DFT results

crystal & symmetry & method & PBEsol frequency of the lowest zone-center optical mode (imaginary given as negative) [cm-1] & highest zone-centre vibrational frequency in PBEsol neglecting LO–TO splitting [cm-1] & lowest cell-doubling zone-boundary phonon frequency from PBEsol (imaginary frequencies given as negative) [cm-1] & most negative imaginary-mode wavenumber calculated with the PBEsol functional (0 if none) [cm-1] & maximum phonon frequency (PBEsol) [cm-1] & average phonon frequency (PBEsol) [cm-1] \\
\hline
tetragonal Pd$_5$Ag$_2$Sb & I4/mmm & PBEsol, harmonic & 97 & 210 & 11 & 0 & 211 & 130 \\